First-principles data

the reaction HBr* → Br* + H* on Si-terminated C49-TiSi2(021) (axes a < c < b)
functional: harmonic transition-state theory on rev-vdW-DF2
remark: this method missed its lab check on barriers
log₁₀ of the forward rate constant kf (s⁻¹) at 200 °C: 12.3
log₁₀ of the forward rate constant kf (s⁻¹) at 300 °C: 12.2
log₁₀ of the forward rate constant kf (s⁻¹) at 400 °C: 12.2
log10 of the backward rate constant in site⁻¹ s⁻¹ at 300 °C and unit coverages: -2.0
log₁₀ of the surface reaction probability per collision from the gas phase at 300 °C: -0.4

interstitial F at the coincidence interface of Pnma NiSi(010) with two sheets of graphene, one solute in every 1.13 nm², 4:21 surface cells coincident, 12.6° twist, graphene lattice strained by 2.4% and 1%
functional: RPBE+D4
remark: the same calculation in r2SCAN missed its lab check; an idealized interface, with no sites tried inside the graphene
Rice-Wang change in cleavage work per impurity atom (negative when embrittling), impurity left on the NiSi side of the cleaved interface: -0.38 eV

amorphous-phase InGaZnO4, O atom (bonded to 2 In, 1 Ga and 1 Zn; to 1 In, 1 Ga and 1 Zn without the defect; 2.61 Å from the defect) at an O vacancy holding one H (charge +1; as H on metal; the missing O was bonded to 2 In and 1 Zn; nearest metals In at 2.1 Å, In at 2.1 Å, Zn at 2.3 Å, Ga at 2.9 Å and Zn at 3.1 Å)
functional: r²SCAN
remark: not checked against measurements; a learned potential made the glass; the structure isn't a minimum in HSE06; without the cell's charged background, about 0.2 eV higher per unit of positive charge; with the core hole its sign may differ
initial-state ΔBE(O 1s) vs. the O mean in the defect-free film: 0.55 eV
initial-state contribution to the O 1s binding energy shift, referenced to the same atom with no defect present: 0.50 eV

reaction Ru(Me-amd)* + H* → Ru* + HMe-amd* on Ru(10-15), HMe-amd: N,N'-dimethylacetamidine, Me-amd: N,N'-dimethylacetamidinate
functional: RPBE//rev-vdW-DF2
remark: the saddle is only one stage's, and another may be higher; DFT didn't follow the whole path
activation energy Ea (reference: reactants adsorbed separately): 2.15 eV

SnO2 (P42/mnm) with W on 3.12% of the Sn sites (8.6×10²⁰ cm⁻³), periodic array of neutral dopants, at the undoped r2SCAN lattice, no spin-orbit coupling
functional: LAK on r2SCAN geometries
remark: the same calculation in HSE06 missed its lab check
Burstein–Moss shift of the undoped host at the same electron concentration in the rigid-band approximation: 1.238 eV
optical effective mass of the undoped host in the rigid-band approximation at the same electron concentration: 0.381 m_0
bare plasma frequency ωp of the pristine host under rigid-band n-type doping to the same carrier density: 1.77 eV

gaseous HfMe4, name: tetramethylhafnium
functional: r2SCAN-D4//ωB97X-D3(BJ)
remark: not checked against measurements; the ion is at best metastable
EA (adiabatic): -0.28 eV
vertical photodetachment energy of the anion: 0.64 eV

pristine (100) face of TiN, ordered monolayer of the thiol C10H5F17S (R-SH → RS* + ½ H2, R = 1H,1H,2H,2H-perfluorodecyl), surface density 3.74 molecules per nm², 2 in each cell
functional: rev-vdW-DF2
remark: not checked against measurements
per-molecule reaction energy ΔEr (from the uncoated surface and gaseous reactant, ΔEr < 0 favorable): -1.77 eV
monolayer formation energy per unit area from the uncoated surface and the gas (negative if favourable): -6.6 eV/nm²
Φ_bare: 3.18 eV

crystalline Si3Ge (P-4m2) with 7.5×10²⁰ cm⁻³ of In impurities at 2.08% Si-site occupancy, ordered alloy, periodic array of neutral dopants, site beside 2 Si and 2 Ge, at the undoped r2SCAN lattice, site symmetry mm2, no spin-orbit coupling
functional: HSE06 on r2SCAN geometries
remark: not checked against measurements; another form is close in energy, and other methods may prefer it
energy of the conduction valley at 0.33 of the way from Γ to Z relative to the band edge (undoped host): 0.179 eV
change on doping in the energy of the conduction valley at 0.33 of the way from Γ to Z relative to the band edge: 0.008 eV

reaction AlCpCl* → Al(Cp)* + Cl* on Al-terminated RuAl(100)
functional: harmonic transition-state theory on RPBE//rev-vdW-DF2
log₁₀ of the forward rate constant kf (s⁻¹) at 200 °C: 10.5
log₁₀ of the forward rate constant kf (s⁻¹) at 300 °C: 10.9
log₁₀ of the forward rate constant kf (s⁻¹) at 400 °C: 11.1

elementary step AlClI3* → AlClI2* + I* at the Al/Rh-terminated (110) surface of RhAl
functional: optB88-vdW//rev-vdW-DF2
remark: this method puts whole depositions too far uphill; a pose with a barely broken bond is lower
energy of reaction with all species adsorbed separately: -0.68 eV

ZrF3 + OH dissociation channel of the isolated ZrF3(OH) molecule
functional: PBE0-D3(BJ)//ωB97X-D3(BJ)
remark: not checked against measurements
energy required to break the bond at T = 0 K: 5.39 eV

an adlayer of atomic H on Al-terminated Al3Ti(110), 1.4 nm² cell
functional: optB88-vdW//rev-vdW-DF2
remark: not checked against measurements
average formation energy per adsorbed species at 15.0 per square nanometre, relative to H2 in the gas phase: -0.11 eV
average formation energy per adsorbed species at 17.1 per square nanometre, relative to H2 in the gas phase: -0.11 eV
average formation energy per adsorbed species at 21.4 per square nanometre, relative to H2 in the gas phase: -0.09 eV

gaseous Ir(acac)⁻, quartet, anion of: (acetylacetonato)iridium
functional: r2SCAN-D4//ωB97X-D3(BJ)
remark: a ground state's spin is unsure
ΔEel(quartet → doublet): -0.01 eV

a shorted capacitor of wurtzite Al0.86Sc0.14N (0001) between Ru(0001) electrodes, 8 cation planes thick, ordered alloy with zigzag chains of the rarer cation, hcp Ru strained to fit the film, abrupt single-domain model
functional: PBEsol on r2SCAN+rVV10 geometries
remark: not checked against measurements
out-of-plane E-field in the film (negative if depolarizing): 1.8 MV/cm

gas-phase dissociative ionization e⁻ + Sn(NEtMe)3 → Sn(NEtMe)2 + NEtMe⁺ (rearranged) + 2 e⁻
functional: PBE0-D3(BJ)//ωB97X-D3(BJ)
remark: not checked against measurements
minimum energy thermochemically required for the reaction at 0 K: 6.04 eV

sulfur adatom defect on an unsupported 2H-MoS2 monolayer with 2% in-plane biaxial tensile strain
functional: HSE
remark: such sites, shapes and spins missed their lab check
net spin magnetic moment (q = 0): 0.0 Bohr magnetons

isolated slab with 8 metal-atom layers built from bulk ferroelectric Pca21 Hf0.5Zr0.5O2 in the (011) orientation, polar c axis, alternating Hf and Zr planes, 1×2 supercell, 1 OH⁻ adsorbed on the positive surface and 1 H⁺ on the negative surface per 75 Å² cell
functional: r2SCAN+rVV10
remark: the same calculation in HSE06 missed its lab check; sensitive to the arrangement of H; the k-mesh can miss a band edge
ionization energy (IE) from the bulk VBM at the face with positive polarization charge: 6.61 eV
ionization energy (IE) from the bulk VBM at the face with negative polarization charge: 7.25 eV

otherwise hydrogen-covered (000-1) face of 4H-SiC with bilayer steps, reaction SiH3Cl(g) → SiH3* + Cl* (dissociative adsorption) at two neighbouring atoms of a step's edge (bare Si and bare Si), 2.62 nm² supercell
functional: r2SCAN+rVV10
Si–Si distance for the bond formed in the reaction, in the product: 2.39 angstrom
d(Cl-Si) of the new bond, product: 2.12 angstrom

the gas-phase dissociative ionization e⁻ + SnF4(PH3) → SnF3(PH3) + F⁺ + 2 e⁻
functional: PBE0-D3(BJ)//ωB97X-D3(BJ)
remark: not checked against measurements
minimum energy thermochemically required for the reaction at 0 K: 21.96 eV

wurtzite AlN, point defect Ge_N, charge +2, spin 3/2, about C3v symmetry, nucleus: Al with 4 N at 1.86 to 1.90 Å, 4.9 Å from the atom with the most spin, mean of 6 alike
functional: HSE
e²qQ/h of ²⁷Al: -3.79 MHz
quadrupole asymmetry parameter: 0.52
integrated spin magnetization in the atom's Voronoi volume: 0.006 electrons
integrated p spin density inside the atomic PAW sphere: 0.003 electrons
atomic d spin population ρd (PAW sphere): 0.002 electrons

short-circuited metal-ferroelectric-metal capacitor of P4mm KNbO3(001) with NbO2-terminated SrNbO3(001) as the metal, 17 cation planes thick, ending in KO, cubic perovskite SrNbO3 strained to fit the film, abrupt single-domain model, polarity named as it started
functional: r2SCAN+rVV10
remark: not checked against measurements; the film lost most of its polarization as it relaxed
εzz at the film center (relative to bulk at the same in-plane lattice): -0.9 %

amorphous Al2O3 film surface with an areal OH density of 7.2/nm², reaction OH* + iPrOH → OiPr* + H2O (iPrOH = isopropanol), 10 Pa gas pressure, 1.11 nm² cell
functional: transition-state theory on rev-vdW-DF2//r2SCAN+rVV10
remark: not checked against measurements; one patch of a glass that a learned potential made; the slab has a lower form
−kB d ln k_des/d(1/T) of the gaseous product at 250 °C: 0.47 eV
decadic logarithm of the rate constant for release of the gaseous product from the surface in s⁻¹ at 250 °C: 11.5

the aqueous cleavage of the Si-O bond of SiF2-O in the ring SiF2O(SiH2O)2 (a cluster model of strained SiO2) by HF with H3O⁺, 3 further explicit waters, etchant at 1 mol/L, its parts already together, associative path
functional: PBE0-D3(BJ)/SMD//B3LYP-D4
remark: this method missed its lab check
ΔG(separated reactants → reactant complex) at 25 °C: 28.9 kJ mol⁻¹
relative Gibbs energy of TS1 (Si-F bond forming and H transfer, 25 °C, separated reactants taken as zero): 67.3 kJ mol⁻¹
G(first intermediate, adduct) − G(separated reactants) at 25 °C: 55.1 kJ mol⁻¹
Gibbs free energy change from the separated reactants to the second intermediate, an adduct, at 25 °C: 41.4 kJ mol⁻¹
product-complex free energy at 25 °C, referenced to the free reactants: 15.6 kJ mol⁻¹

amorphous SiO2 with a monoclinic HfO2(001) overlayer, O atom (bonded to 4 Hf at 2.10 to 2.45 Å; 2.4 Å from the defect's centre; 2.5 Å into the monoclinic HfO2 from the interface) at an O vacancy (charge +1; spin moment 1 μB; 1.5 Å into the monoclinic HfO2 from the interface) in a stack
functional: PBEsol ΔSCF on HSE06 geometries
remark: atoms' shifts narrowly missed their lab check; one small model of the interface; the mean of any spin-split line
O 1s XPS peak shift on the binding-energy scale, measured from the mean position inside the defect-free monoclinic-phase HfO2: 0.70 eV

pristine CoSi2(111) terminated by a complete Si–Co–Si triple layer, C atom (in CF2; bonded to 2 F, and to Si and Co of the surface) of reacted CF3 (split into CF2 (on Co and Si) and F (on Si)), 0.91 nm⁻² coverage
functional: PBEsol ΔSCF on r2SCAN+rVV10 geometries
remark: not checked against measurements; other products may be lower
C 1s BE shift from C with 4 bonded H neighbors in CH4 vapor (WF of the adsorbate-free surface added): 1.10 eV

NH2 adsorbed on the hydroxylated monoclinic HfO2 (-111) surface (2.3 terminal OH/nm² and 2.3 bridging OH/nm²), molecular adsorption, coverage 0.76 nm⁻²
functional: r2SCAN+rVV10
remark: not checked against measurements
adsorption energy (negative if bound): -1.31 eV

H2 adsorbed on the α-quartz SiO2 (0001) surface (9.7 geminal silanols nm⁻²), molecular adsorption, coverage 0.70 nm⁻²
functional: rev-vdW-DF2//r2SCAN+rVV10
remark: the same calculation in r2SCAN+rVV10 missed its lab check
adsorption energy (negative if bound): -0.06 eV

bare wurtzite ZnO(10-10), ordered monolayer of the thiol C12H26S (R-SH → RS* + H*, R = dodecyl, H* on a surface anion), surface density 2.98 molecules per nm², 1 in each cell
functional: rev-vdW-DF2
remark: this kind of calculation missed its lab check; such tilts were far too large
tilt angle of the tails relative to the surface normal: 59 deg

polar orthorhombic (Pca21) Hf0.5Zr0.5O2 with Si on 3.12% of the cation sites and uncompensated vacancies on 1.56% of the O sites, stress-free, one quasi-random Zr16Hf15SiO63 cell, single domain, axis 1 the long one and 3 along the polarization as counted from fluorite
functional: GGA-PBEsol
remark: not checked against measurements
33 component of the piezoelectric stress tensor e: -1.16 C/m2
31 component of the piezoelectric stress tensor e: -1.41 C/m2
32 component of the piezoelectric stress tensor e: -1.51 C/m2
15 component of the piezoelectric stress tensor e: -0.20 C/m2
24 component of the piezoelectric stress tensor e: 0.73 C/m2

gas-phase dissociative electron attachment e⁻ + AlCl3(SMe2) → AlCl2(SMe2)⁻ (as loosely held pieces) + Cl
functional: PBE0-D3(BJ)//ωB97X-D3(BJ)
remark: not checked against measurements
minimum energy thermochemically required for the reaction at 0 K: 3.59 eV

amorphous In2O3, O atom (bonded to 3 In; to 4 In without the defect; 3.98 Å from the defect) at an O vacancy (charge +2; the missing O was bonded to 3 In; nearest metals In at 2.1 Å, In at 2.5 Å, In at 3.3 Å, In at 3.4 Å and In at 3.5 Å)
functional: HSE06 on r2SCAN geometries
remark: such values missed their lab check; a learned potential made the glass; includes a lasting rearrangement of the glass; the sign means little, as η is near 1
¹⁷O quadrupole coupling constant (C_Q): 2.91 MHz

a-InGaZnO (In:Ga:Zn = 5:1:3), O atom (neighbours Zn at 1.98 Å (which has 6 O), In at 2.07 Å (6 O), In at 2.11 Å (6 O)), no defects, quench #1, broadening = 1 eV, energy calibrated to expt. ZnO peak
functional: r2SCAN with a full core hole
remark: not checked against measurements; a learned potential made the glass
absolute height of the 1st of 4 peaks in the oxygen K-edge absorption spectrum: 0.90 Mb
O K-edge XAS peak cross-section (peak 2 of 4): 0.65 Mb
σ_peak (O K-edge XAS, peak 3 of 4): 0.66 Mb
oxygen K-edge X-ray absorption cross section at peak 4 of 4: 0.56 Mb